DFT results

Crystal  Functional  Binding energy per unit area [meV Å⁻²]  Interlayer distance [angstrom]  Interfacial dipole shift [eV]
MoTeS/WSe<sub>2</sub> heterobilayer  r2SCAN+rVV10  17.8  3.42  0.108
antimonene on BiClTe  r2SCAN+rVV10  11.4  3.76  0.00657
LaOI/In2Se3-tet heterobilayer  r2SCAN+rVV10  10.4  3.69  -0.0558
HfSeS/MoTeS heterobilayer  r2SCAN+rVV10  15.5  3.31  -0.0291
Mo0.75W0.25Te2 on WTe2  r2SCAN+rVV10  17.2  3.90  0.0451
WTeSe/WSeTe heterobilayer  r2SCAN+rVV10  17.8  3.72  0.0945
MgBr2 on CdI2  r2SCAN+rVV10  8.80  3.78  -0.0205
AlOCl/SbI<sub>3</sub> heterobilayer  r2SCAN+rVV10  9.14  3.58  -0.0579